* BiPtBa [P-6m2, no. 187], La incorporated on the Ba sublattice (LaBa), sublattice concentration 1/8: PBEsol electronic density of states near the Fermi level (within about 0.4 eV) 0.587 states/eV per atom
* La2Pd2Pb [P4/mbm], Ni substituting for Pd, 1 in 12: PBEsol electronic density of states near the Fermi level (within about 0.4 eV) 0.608 states/eV per atom